crystal & symmetry & method & cell length a [Å] & lattice parameter b [Å] & unit cell dimension c [Å] \\
\hline
triclinic Ge6SSeTe4 & P1 & GGA-PBEsol & 4.063 & 7.020 & 11.07 \\